Calculated properties

1. carbon dioxide [P4$_2$/mnm]: r²SCAN bulk modulus 7 GPa; vs observed: CO2 (I, Pa-3): bulk modulus 6 GPa (high-pressure phase, zero-pressure value)
2. MgCo$_2$O$_3$ (magnesium cobalt oxide) [P4/mmm]: r²SCAN+U enthalpy of formation -1.84 eV per atom
3. Nb-Al-Sn compound Nb$_{15}$Al$_3$Sn$_2$ [R32], (01$\bar{1}$2)-oriented surface: r²SCAN surface energy 2.04 J m⁻²
4. CuMgMo$_2$N$_3$ (copper magnesium molybdenum nitride) [P3m1]: r²SCAN density ρ 7.47 g/cm3, energy relative to competing phases 61 meV per atom, atomisation energy per atom 5.17 eV per atom, total DOS at the Fermi energy 0.15 per eV per atom
5. Au3AsSe4 [I-42m], (001) surface: r²SCAN+D4 work function φ 5.15 eV
6. AgMoPO$_4$F$_2$ [P$\bar{1}$]: r²SCAN+rVV10 enthalpy of formation -2.12 eV per atom
7. WGaSi [P4/nmm]: r²SCAN mean atomic volume 15.3 Å³ per atom
8. Ca$_2$PtIrF$_8$ (calcium platinum iridium fluoride) [C2/m]: HSE density ρ 5.84 g/cm3
9. HgNi$_3$O$_4$ (mercury nickel oxide) [P6$_3$/mmc], (10$\bar{1}$0)-oriented surface: r²SCAN+U VBM depth below vacuum 5.33 eV
10. LiFe(O$_2$)$_2$ [P4$_2$/n], transition: Néel: r²SCAN+U fit to orders Néel temperature in the mean-field approximation from a fit to the energies of magnetic configurations 363 K, θ$_{CW}$ (fit to energies of magnetic configurations) -378 K, spin-wave bandwidth (total-energy mapping method) 38 meV, magnon speed from a fit to the energies of magnetic configurations 16.1 km s⁻¹
11. Sr$_3$Ti$_2$TcO$_9$ (strontium titanium technetium oxide) [P$\bar{3}$m1]: r²SCAN+U enthalpy of formation -3.15 eV per atom
12. praseodymium trihydride [Fm$\bar{3}$m]: r²SCAN modulus of rigidity 29 GPa, E-modulus 77 GPa
13. Pt4Ge [P4/nbm]: r²SCAN net spin moment 0.00 μB per atom
14. Pt$_2$As (platinum arsenide) [P2$_1$/m]: the learned potential PET-MAD, at its own relaxed structure and not DFT's V$_0$ (MLIP-relaxed structure) 18.85 Å³ per atom, formation energy ΔE$_f$ with structures relaxed and evaluated by a machine-learned interatomic potential -0.212 eV per atom, ΔE$_{MLIP}$ vs. competing phases (all phases MLIP-relaxed) 111 meV per atom
15. MgBeSiC$_2$ [P3m1]: derived from diffusion Monte Carlo on cohesion (with LDA's fixed nodes) and from the RPA on formation and cohesion (on r²SCAN's orbitals) amount by which the random phase approximation underestimates the cohesive energy 0.25 eV per atom
16. Th$_2$TaOs$_5$B$_2$O$_2$ [I4/mmm]: r²SCAN density ρ 15.07 g/cm3, energy relative to competing phases 103 meV per atom, atomisation energy per atom 7.80 eV per atom, total DOS at the Fermi energy 0.78 per eV per atom